Simulation summary

Cs2PdAs2 [Cmcm, #63], point defect H_i; the study of a defect (r2SCAN+rVV10, against HSE06's band edges); E_form (mid-gap Fermi level, growth conditions favoring the defect): 1.26 eV
ScIr6P4 [P-6, #174]; r2SCAN; calculated energy gap: 0.00 eV
Pr4Zn2P2O5 [Cmce, #64]; r2SCAN (remark: 4f moments left out); net magnetic moment μ: 0.00 μB/atom
PrHoAl4 [F-43m]; r2SCAN; atomic volume: 20.8 Å³/atom
Pb2TeO5 [C2/c, #15]; HSE06; calculated E_g (direct): 3.63 eV
BAs containing 10^19.6 Be atoms/cm³, grown at 900 °C and anion richness 0.35 (0 = anion-poor, 1 = anion-rich); VASP (PBEsol with hybrid band edges) (remark: in holes, at the solubility limit); log10 doping limit (cm⁻³): 19.22
AcMgI5 [P2/m, #10]; r2SCAN+rVV10; net magnetic moment μ: 0.00 μB/atom
ordered Mg0.75Zn0.25O [Cmmm, #65]; r2SCAN; atomic volume: 9.4 Å³/atom
Σ5(310) V bicrystal with B and Be at the boundary; PBE; γ_GB: -0.698 J/m²; E_seg: -1.65 eV per solute; Rice–Wang embrittling potency: -0.937 eV per solute; energy of segregation of the least tightly bound solute: -0.837 eV
ordered Sc0.25Ga0.75N [Pmn21, #31]; HSE06; calculated energy gap: 3.79 eV
RbYO2 [R-3m]; r2SCAN; atomic volume: 17.1 Å³/atom
Hf5CuGe3 [P63/mcm, #193]; r2SCAN; ΔE_f: -0.60 eV atom⁻¹
Ra2FeNbO6 [R-3m]; r2SCAN; volumetric mass density: 8.23 g/cm^3; decomposition energy (negative if stable): 6 meV per atom; cohesive energy: 5.86 eV atom⁻¹
cubic perovskite BaPaO3; HSE06; calculated energy gap: 1.46 eV
InSb at +0.4% strain; golden rule on k·p from HSE with spin-orbit coupling, exact exchange interpolated by composition; radiative coefficient B: 0.320 10⁻¹⁰ cm³/s
ZnSbO2Cl [P4mm, #99]; HSE06; calculated energy gap: 3.06 eV